Calculations on BeCaF5K (C2/c) with DFT (r2SCAN) yield a ⟨q_Bader⟩(K) of 0.90 e, a ⟨q_Bader⟩(Ca) of 1.69 e, a ⟨q_Bader⟩(Be) of 1.78 e and a ⟨q_Bader⟩(F) of -0.87 e.

Calculations on Ba2CuS5Zr (Cmc2_1) with r2SCAN+rVV10 yield a ⟨q_Bader⟩(Ba) of 1.47 e, a ⟨q_Bader⟩(Cu) of 0.59 e, a ⟨q_Bader⟩(Zr) of 2.20 e and a ⟨q_Bader⟩(S) of -1.15 e.

With DFT (r2SCAN), we obtain for O8Rb3Ta (I-42m) a ⟨q_Bader⟩(Rb) of 0.89 e, a ⟨q_Bader⟩(Ta) of 2.92 e and a ⟨q_Bader⟩(O) of -0.70 e.

With DFT (r2SCAN), we obtain for AuO2Sc (R-3m) a ⟨q_Bader⟩(Au) of 0.42 e, a ⟨q_Bader⟩(Sc) of 2.10 e and a ⟨q_Bader⟩(O) of -1.26 e.

Calculations on Cl2Ge3La3 (C2/m) with r2SCAN+rVV10 yield a ⟨q_Bader⟩(La) of 1.57 e, a ⟨q_Bader⟩(Ge) of -1.03 e and a ⟨q_Bader⟩(Cl) of -0.81 e.

With DFT (r2SCAN), we obtain for Ba2Pd6SbTe (C2/m) a ⟨q_Bader⟩(Ba) of 1.36 e, a ⟨q_Bader⟩(Pd) of -0.43 e, a ⟨q_Bader⟩(Sb) of 0.10 e and a ⟨q_Bader⟩(Te) of -0.22 e.

Calculations on Mg5Tl2 (Ibam) with DFT (r2SCAN) yield a ⟨q_Bader⟩(Mg) of 1.35 e and a ⟨q_Bader⟩(Tl) of -3.38 e.

With DFT (r2SCAN), we obtain for Gd3Ru4Si12 (Cmce) a ⟨q_Bader⟩(Gd) of 1.59 e, a ⟨q_Bader⟩(Ru) of -1.06 e and a ⟨q_Bader⟩(Si) of -0.04 e.

Calculations on Cl6InTl3 (P4_2/m) with r2SCAN+rVV10 yield a ⟨q_Bader⟩(Tl) of 0.77 e, a ⟨q_Bader⟩(In) of 1.74 e and a ⟨q_Bader⟩(Cl) of -0.68 e.

Calculations on Bi2Pd5Se2 (C2/m) with DFT (r2SCAN) yield a ⟨q_Bader⟩(Pd) of -0.14 e, a ⟨q_Bader⟩(Bi) of 0.66 e and a ⟨q_Bader⟩(Se) of -0.31 e.

With DFT (r2SCAN), we obtain for Ag3CuS2 (P1) a ⟨q_Bader⟩(Ag) of 0.36 e, a ⟨q_Bader⟩(Cu) of 0.39 e and a ⟨q_Bader⟩(S) of -0.73 e.

With DFT (r2SCAN), we obtain for C2SSbSc4 (P-6m2) a ⟨q_Bader⟩(Sc) of 1.71 e, a ⟨q_Bader⟩(C) of -2.21 e, a ⟨q_Bader⟩(Sb) of -1.04 e and a ⟨q_Bader⟩(S) of -1.40 e.

Calculations on NiZn3 (Pm-3m) with DFT (r2SCAN) yield a ⟨q_Bader⟩(Ni) of -0.29 e and a ⟨q_Bader⟩(Zn) of 0.10 e.

With DFT (r2SCAN), we obtain for CrPd5Pt2 (Pbam) a ⟨q_Bader⟩(Cr) of 1.13 e, a ⟨q_Bader⟩(Pd) of -0.05 e and a ⟨q_Bader⟩(Pt) of -0.43 e.

Calculations on V13Al3 (Amm2) with DFT (r2SCAN) yield a ⟨q_Bader⟩(V) of 0.07 e and a ⟨q_Bader⟩(Al) of -0.29 e.

Calculations on K2MnS4Ti (Fddd) with r2SCAN+rVV10 yield a ⟨q_Bader⟩(K) of 0.85 e, a ⟨q_Bader⟩(Mn) of 1.12 e, a ⟨q_Bader⟩(Ti) of 1.75 e and a ⟨q_Bader⟩(S) of -1.14 e.

Calculations on GaPdSb (F-43m) with DFT (r2SCAN) yield a ⟨q_Bader⟩(Pd) of -0.70 e, a ⟨q_Bader⟩(Ga) of 0.46 e and a ⟨q_Bader⟩(Sb) of 0.23 e.

With DFT (r2SCAN), we obtain for CsK2O4Re (I-4) a ⟨q_Bader⟩(Cs) of 0.83 e, a ⟨q_Bader⟩(K) of 0.86 e, a ⟨q_Bader⟩(Re) of 2.12 e and a ⟨q_Bader⟩(O) of -1.17 e.

With DFT (r2SCAN), we obtain for BiCFO3 (P-62m) a ⟨q_Bader⟩(Bi) of 2.24 e, a ⟨q_Bader⟩(C) of 2.38 e, a ⟨q_Bader⟩(O) of -1.28 e and a ⟨q_Bader⟩(F) of -0.77 e.

Calculations on O7Ti6 (P-1) with r2SCAN+U yield a ⟨q_Bader⟩(Ti) of 1.60 e and a ⟨q_Bader⟩(O) of -1.37 e.

With DFT (r2SCAN), we obtain for PtScYZn (F-43m) a ⟨q_Bader⟩(Y) of 1.66 e, a ⟨q_Bader⟩(Sc) of 1.57 e, a ⟨q_Bader⟩(Pt) of -2.33 e and a ⟨q_Bader⟩(Zn) of -0.90 e.

With DFT (r2SCAN), we obtain for As4La2NiRh3 (P-4m2) a ⟨q_Bader⟩(La) of 1.59 e, a ⟨q_Bader⟩(Ni) of -0.04 e, a ⟨q_Bader⟩(Rh) of -0.53 e and a ⟨q_Bader⟩(As) of -0.39 e.

With DFT (r2SCAN), we obtain for PtSeSn (P2_13) a ⟨q_Bader⟩(Pt) of -0.59 e, a ⟨q_Bader⟩(Sn) of 1.04 e and a ⟨q_Bader⟩(Se) of -0.44 e.

With r2SCAN+U, we obtain for NiO6PoPt (P4_2nm) a ⟨q_Bader⟩(Ni) of 1.44 e, a ⟨q_Bader⟩(Pt) of 1.77 e, a ⟨q_Bader⟩(Po) of 2.86 e and a ⟨q_Bader⟩(O) of -1.01 e.

With r2SCAN+rVV10, we obtain for C16H18N2 (P-1) a ⟨q_Bader⟩(C) of 0.02 e, a ⟨q_Bader⟩(H) of 0.04 e and a ⟨q_Bader⟩(N) of -0.54 e.

Calculations on AlPt4Sc2Si (Amm2) with DFT (r2SCAN) yield a ⟨q_Bader⟩(Sc) of 1.70 e, a ⟨q_Bader⟩(Pt) of -1.56 e, a ⟨q_Bader⟩(Al) of 1.99 e and a ⟨q_Bader⟩(Si) of 0.85 e.

With DFT (r2SCAN), we obtain for BIrNi2Zn (P4/mmm) a ⟨q_Bader⟩(Ni) of 0.11 e, a ⟨q_Bader⟩(Ir) of -0.62 e, a ⟨q_Bader⟩(Zn) of 0.57 e and a ⟨q_Bader⟩(B) of -0.16 e.

With r2SCAN+rVV10, we obtain for As4Ca2Na4Si (Cc) a ⟨q_Bader⟩(Na) of 0.81 e, a ⟨q_Bader⟩(Ca) of 1.41 e, a ⟨q_Bader⟩(Si) of 1.06 e and a ⟨q_Bader⟩(As) of -1.78 e.

With DFT (r2SCAN), we obtain for Al4HfV2 (I4/mmm) a ⟨q_Bader⟩(Hf) of 1.19 e, a ⟨q_Bader⟩(V) of 0.32 e and a ⟨q_Bader⟩(Al) of -0.46 e.

With r2SCAN+U, we obtain for Li8Fe4O11 (P1) a ⟨q_Bader⟩(Li) of 0.90 e, a ⟨q_Bader⟩(Fe) of 1.86 e and a ⟨q_Bader⟩(O) of -1.33 e.

With DFT (r2SCAN), we obtain for Cs2NaO4V (P2_1/m) a ⟨q_Bader⟩(Cs) of 0.85 e, a ⟨q_Bader⟩(Na) of 0.88 e, a ⟨q_Bader⟩(V) of 2.20 e and a ⟨q_Bader⟩(O) of -1.20 e.

Calculations on NiRu3As8 (P2/m) with DFT (r2SCAN) yield a ⟨q_Bader⟩(Ni) of 0.15 e, a ⟨q_Bader⟩(Ru) of 0.03 e and a ⟨q_Bader⟩(As) of -0.03 e.